First-principles data

## freestanding anatase (I41/amd) TiO₂ (100) slab with 8 cation layers, 2×1 supercell, 7 HF adsorbed on each surface per 72 Å² cell
r2SCAN on r2SCAN+rVV10 geometries results
remark: not checked against measurements; these methods wrongly put other TiO2 phases below rutile
ΔE vs. bulk rutile (P42/mnm) + free HF at 0 K: -318.0 meV per cation
energy of the bulk counterpart above bulk rutile (P42/mnm): -42.5 meV per cation